Calculated properties

Crystal  Case  Theory  Remark  Result
polar orthorhombic (Pca21) ZrO₂ with Sr on 3.12% of the cation sites and W on 3.12% of the cation sites  stress-free, one quasi-random Zr30SrWO64 cell, uniform polarization reversal with the polar and spacer layers swapping roles  DFT-PBEsol  not checked against measurements  energy barrier for polarization reversal 31.8 meV per formula unit; energy offset of the reversed-polarization state from the starting state, without dopant migration 0.4 meV per formula unit; P_s = ΔP/2 along the c axis 53.1 μC cm⁻²
the gas-phase abstraction Co(tmeda)Cl2 + Cl → Co(CH3N(CH2)CH2CH2N(CH3)CH3)Cl2 + HCl  tmeda: tetramethylethylenediamine  ωB97M-V on a saddle from the learned potential OrbMol-v2  not checked against measurements; DFT didn't confirm this saddle  triplet transition-state electronic energy versus separated reactants 47.9 kJ mol⁻¹